First-principles data

[HSE06+SOC] AlGaAs (Al content 18.75%)/AlGaAs (Al content 81.25%) heterojunction, strained to GaAs (001): electron barrier from Al0.1875Ga0.8125As into Al0.8125Ga0.1875As = 0.0670 eV, hole barrier from Al0.1875Ga0.8125As into Al0.8125Ga0.1875As = 0.366 eV, calculated energy gap of Al0.1875Ga0.8125As = 1.53 eV, calculated energy gap of Al0.8125Ga0.1875As = 1.97 eV
[r²SCAN+rVV10] Im-3m Li(110) on Pnma Nb2C(100): interfacial work of separation = 2.24 J/m^2, minimum interfacial distance = 2.10 Å, contact potential Vc = -0.290 eV
[r²SCAN+rVV10] MoO3 (100)/RuAl2 (001) junction: interfacial work of separation = 1.17 J/m^2, minimum interfacial distance = 1.80 Å, interface dipole barrier = 1.86 eV
[r²SCAN+rVV10] P3121 IrGe4(0001) on P63/mmc MoS2(0001): minimum interfacial distance = 2.40 Å, interface dipole barrier = -0.134 eV
[r²SCAN+rVV10] Fm-3m Ir(110) on Pbcn CaNb2O6(100) (remark: this method failed a lab check: work of separation): interfacial work of separation = 0.847 J/m^2
[r²SCAN+rVV10 with HSE06 band edges] vertical Mg(OH)2/MoS2 heterostructure of monolayers: electron barrier from MoS2 into Mg(OH)2 = 3.16 eV
[r²SCAN+rVV10] monolayer WSSe (Se side down) on Cd(10-10): vacuum level with the sheet relative to that without it = 0.676 eV
[r²SCAN+rVV10 with HSE06 band edges] ScAl3 (100)/Cu2CdSnS4 (001) Schottky contact (remark: this method failed a lab check: a barrier's change between two metals on one substrate): ΦBn = -0.230 eV, ΦBp = 1.30 eV
[r²SCAN+rVV10] In (001)/PrCd (110) junction: interfacial work of separation = 1.73 J/m^2, minimum interfacial distance = 3.09 Å, contact potential Vc = 0.531 eV
[r²SCAN+rVV10] P4/nmm HfSiS(001) on Fm-3m Cu(100), fit 2: interfacial work of separation = 1.42 J/m^2, minimum interfacial distance = 2.20 Å, contact potential Vc = 0.199 eV
[r²SCAN+rVV10 with HSE06 band edges] Pnma P2O5(100) on Fm-3m RbI(100): hole barrier from P2O5 into RbI = -5.03 eV, electron barrier from RbI into P2O5 = -2.02 eV
[r²SCAN+rVV10 with HSE06 band edges] I-42m Cu2ZnGeSe4(101) on I-42d CuInSe2(101): hole barrier from Cu2ZnGeSe4 into CuInSe2 = 0.270 eV, electron barrier from CuInSe2 into Cu2ZnGeSe4 = 0.324 eV